Calculated properties

Crystal & Symmetry & System & Method & Remark & Result \\
\hline
LaLuMgO$_{4}$ & #39 & under 2 GPa pressure & DFT (PBEsol) & doubtful & hole mass (harmonic mean over directions) 1.809 m_e \\
antiperovskite tetracobalt nitride & - & under uniaxial strain of +2% in the [001] direction & DFT (PBEsol) & - & volume 10.0 Å³/atom \\
Ba$_{2}$BiSbZn & #36 & - & PET-OMat-S (machine-learned potential) & without LO-TO splitting & highest zone-center phonon frequency 133 cm-1 \\
BrC$_{6}$Cl$_{4}$NO & #4 & - & DFT-LDA & - & calculated smallest direct gap 0.508 eV \\
Ir2Cd2RbKCl12 & #5 & uniaxially strained by +2% along [100] & DFT (PBEsol) & doubtful & mean electron effective mass 4.97 m_e \\
AgCu$_{2}$Pt$_{2}$ & #107 & - & SCAN+rVV10 & - & density of states within about 0.2 eV of the Fermi level 0.666 states/eV per atom \\
LaRhP & P63/mmc & - & DFT (PBEsol) & - & elastic constant C33 155.7 GPa; elastic constant C44 37.65 GPa; Poisson's ratio (Hill average) 0.354; longitudinal speed of sound in a polycrystal 4.887 km/s; transverse speed of sound in a polycrystal 2.323 km/s; elastic Debye temperature 286.7 K \\
Mo$_{3}$TaV$_{2}$ & #139 & - & DFT (PBEsol) & - & elastic constant C33 404.6 GPa; elastic constant C44 55.11 GPa; Poisson's ratio (Hill average) 0.357; longitudinal speed of sound in a polycrystal 5.680 km/s; transverse speed of sound in a polycrystal 2.677 km/s; elastic Debye temperature 365.2 K \\
Ag$_{2}$CuSe$_{4}$Si & #121 & - & SevenNet-0 (machine-learned potential) & without LO-TO splitting & highest zone-center phonon frequency 342 cm-1 \\
C$_{10}$H$_{4}$N$_{2}$S$_{2}$ & #2 & - & HSE06+D3 & - & longest distance from N to its first shell of neighbours 1.158 Å \\
Ti2WAl & P4/mmm & - & optPBE-vdW & - & elastic constant C13 99.89 GPa; elastic constant C33 199.8 GPa; elastic constant C44 77.22 GPa; Poisson's ratio (Hill average) 0.290; longitudinal speed of sound in a polycrystal 5.481 km/s; transverse speed of sound in a polycrystal 2.982 km/s \\
Ag2MnSiS4 & I-42m & spins 120° spiral & LDA+U & - & largest spin moment on one atom 4.444 μB; energy relative to the parallel start -3.660 meV per Mn atom \\
CoV & #221 & under uniaxial strain of +3% in the [111] direction & v2-sregTM & - & net magnetic moment 0.96 μB/atom \\
Ag5SbO4S & P4/nmm & on the lattice of Ag5SbO4Se & hybrid DFT (HSE06) & - & calculated smallest direct gap 1.337 eV \\
KBiSTe & P21/m & - & hybrid DFT (HSE06) & - & volume 32.0 Å³/atom \\
alpha-boron trioxide & - & under uniaxial strain of +3% in the [0001] direction & DFT (r2SCAN) & - & mean transverse strain -0.133 % \\